Computed values

* monoclinic C5H13N3O5 (#4): r²SCAN+rVV10 energy separation between the two highest valence bands 0.00 eV
* monoclinic NaNdO12P4 (#14): DFT-r2SCAN energy separation between the two highest valence bands 0.00 eV
* monoclinic C4H6N6O5 (#4): r²SCAN+rVV10 energy separation between the two highest valence bands 0.05 eV
* monoclinic Ag2O6PV (#12): DFT-r2SCAN energy separation between the two highest valence bands 0.09 eV
* monoclinic Cu3S2Tl (#12): DFT-r2SCAN energy separation between the two highest valence bands 0.06 eV
* chalcopyrite N2SnZn: DFT-r2SCAN energy separation between the two highest valence bands 0.00 eV
* trigonal CaCl6KSc (#163): r²SCAN+rVV10 energy separation between the two highest valence bands 0.00 eV
* monoclinic Mg2O8Te3 (#15): DFT-r2SCAN energy separation between the two highest valence bands 0.12 eV
* cubic double perovskite Ba2BiO6Ta: DFT-r2SCAN energy separation between the two highest valence bands 1.74 eV
* monoclinic C9H14O2 (#4): r²SCAN+rVV10 energy separation between the two highest valence bands 0.24 eV
* trigonal GaSiTe3 (#162): r²SCAN+rVV10 energy separation between the two highest valence bands 0.00 eV
* orthorhombic Ba2Cl3H (#72): r²SCAN+rVV10 energy separation between the two highest valence bands 0.03 eV
* K2VSeS2 (P-1): r²SCAN+rVV10 energy separation between the two highest valence bands 1.06 eV
* trigonal BeCaO2 (#152): DFT-r2SCAN energy separation between the two highest valence bands 0.12 eV
* monoclinic LiMgRbSe2 (#12): r²SCAN+rVV10 energy separation between the two highest valence bands 0.00 eV
* rhombohedral B2Cs2O6Ti (#166): DFT-r2SCAN energy separation between the two highest valence bands 0.48 eV
* Li3Sr2NbN4 (Pnnm): DFT-r2SCAN energy separation between the two highest valence bands 0.00 eV
* orthorhombic AsBa2InTe5 (#36): r²SCAN+rVV10 energy separation between the two highest valence bands 0.18 eV
* KCaGeBr5 (C2/c): r²SCAN+rVV10 energy separation between the two highest valence bands 0.14 eV
* monoclinic Ba3CaN6Pa2 (#12): DFT-r2SCAN energy separation between the two highest valence bands 0.25 eV
* LiBiIn2O6 (R3): DFT-r2SCAN energy separation between the two highest valence bands 0.00 eV
* triclinic C6H6N2O3 (#2): r²SCAN+rVV10 energy separation between the two highest valence bands 0.17 eV
* orthorhombic KP3Rb (#69): r²SCAN+rVV10 energy separation between the two highest valence bands 0.79 eV
* monoclinic AgAl2ITe3 (#8): r²SCAN+rVV10 energy separation between the two highest valence bands 0.52 eV
* trigonal ClH2Na3 (#164): DFT-r2SCAN energy separation between the two highest valence bands 0.00 eV
* trigonal AgMo2O8Rb3 (#164): DFT-r2SCAN energy separation between the two highest valence bands 0.00 eV
* orthorhombic B3FO10Pb6 (#57): DFT-r2SCAN energy separation between the two highest valence bands 0.00 eV
* monoclinic Cl2O6Pb2PdSe2 (#14): DFT-r2SCAN energy separation between the two highest valence bands 0.10 eV
* AgPbSbS3 (P21/c): DFT-r2SCAN energy separation between the two highest valence bands 0.00 eV
* C9H9N5O3 (Cc): r²SCAN+rVV10 energy separation between the two highest valence bands 0.00 eV
* tetragonal LaO4V: DFT-r2SCAN energy separation between the two highest valence bands 0.00 eV
* orthorhombic CaO4W (#36): DFT-r2SCAN energy separation between the two highest valence bands 0.00 eV